Simulation summary

* hexagonal CuEr₃S₇Sn (#173), vanadium replacing Sn, in the growth environment that most promotes this defect: r²SCAN with HSE06 band edges ΔHf (EF = E_VBM + Eg/2) 1.20 eV
* stannite Ag₂CdS₄Sn: r²SCAN+rVV10 E above hull 13 meV/atom, cohesive energy (E_coh) 3.36 eV/atom, ρ 4.94 g/cm³, energy of formation including the spin-orbit interaction -0.430 eV/atom; vs expt.: Ag2CdS4Sn (orthorhombic, Cmc21): density 4.9521 g/cm³ (X-ray density); Ag2CdS4Sn (phase not stated): formation enthalpy -383.3 kJ/mol, or -0.4966 eV/atom (298 K)
* monoclinic Ba₂O₁₃Ti₆ (#12), (001) slab, O termination above Ti (out of BaTi) and O, from the bulk band edges: DFT-HSE06 EA 2.11 eV
* rhombohedral Al₄As₄CdSe (#160), As monovacancy, under growth conditions most conducive to the defect, on the 3a site at (0, 0, 0.05): r²SCAN with HSE06 band edges (remark: further charges may be stable) ΔHf (EF = E_VBM + Eg/2) 2.74 eV
* orthorhombic CaO₄Y₂ (#63), Pm replacing Ca, in the growth environment that most promotes this defect: r²SCAN with HSE06 band edges (remark: further charges may be stable) E_f(q = +1, EF = E_VBM) -4.73 eV
* emplectite (BiCuS₂), interstitial H, in the growth environment that most promotes this defect: r²SCAN+rVV10 with HSE06 band edges E_f(q = +1, EF = E_VBM) 0.69 eV, E_f(q = 0, EF = E_VBM) 1.73 eV, E_f(q = -1, EF = E_VBM) 2.43 eV
* monoclinic HfO2 (P21/c), N on O's site: DFT-HSE06 metastable ε(+1/0) − Ev 1.75 eV, metastable Ec − ε(+1/0) 3.94 eV, metastable ε(0/-1) − Ev 1.58 eV, metastable Ec − ε(0/-1) 4.11 eV
* rutile GeO₂ (#136), Al-vacancy pair (Al_Ge–V_O): DFT-HSE06 metastable ε(+1/0) − Ev 3.14 eV, metastable Ec − ε(+1/0) 0.60 eV, metastable ε(0/-1) − Ev 2.75 eV, metastable Ec − ε(0/-1) 0.99 eV